We ran PET-MAD-S 1.6 (machine-learned potential) on a (001) slab of SrMgGe3 (Cmcm) (6.1 Å thick) and found that its surface energy is 0.77 J/m².
We ran LDA on a neutral In-on-Al antisite (site 1 of 4) in InAl3P4 (P-4m2) (32-atom cell, from the pure elements) (remark: doubtful: it includes the strain energy of another functional's geometry) and found that its formation energy is 0.73 eV.
We ran r2SCAN on the point defect Mg_Zn in Zr4ZnN3 (P63/mmc) (1 of 6 replaced) and found that its density of states within about 0.4 eV of the Fermi level is 0.387 states/eV per atom.
When a (010) slab of Fe5Sn (C2/m) (8.2 Å thick) is calculated with HSE06 (remark: doubtful: it includes the strain energy of another functional's geometry), the surface energy is 1.49 J/m².
We ran r2SCAN on the point defect Sc_Hf in HfMoGe (P31m) (1 of 9 replaced) and found that its density of states within about 0.4 eV of the Fermi level is 0.837 states/eV per atom.
We ran PET-OMat-S (machine-learned potential) on a (10-10) slab of La4AuAg2Ga (R-3m) (7.6 Å thick) and found that its surface energy is 0.76 J/m².
We ran r²SCAN+rVV10 on the point defect Te_Se× (site 4 of 8) in a sheet of Mo5Se8Te2 (supercell of 30 atoms) (remark: doubtful) and found that its ionization potential is 5.34 eV.
When Se substituting for Te (site 2 of 4) in Pb5SnTe6 (P2/m) (1 in 12) is calculated with HSE06 (remark: doubtful: it includes the strain energy of another functional's geometry), the substitution energy is -0.16 eV.
We ran SevenNet-l3i5 (machine-learned potential) on Sr8RuIrO12 (R-3) and found that its formation energy is -2.29 eV per atom.
When V12AlSn3 (Fm-3) is calculated with PBEsol, the calculated band gap is 0.00 eV.
When a sheet of Sn2Pt2SSe7 (Cm) (1 layer) is calculated with rVV10, the cleavage energy is 0.45 J/m².
We ran r2SCAN on a (100) slab of La3Al2Sn2 (Immm) (4.4 Å thick) and found that its work function is 3.34 eV.